First-principles data

formula & symmetry & case & method & result \\
\hline
Al3B2Sb5 & #119 & (001)-plane biaxial strain: -4.5% & HSE06 & strain along the (001) plane normal 3.364 % \\
Al6Ga2Mn & #189 & - & PBEsol & average volume per atom 15.5 A^3/atom \\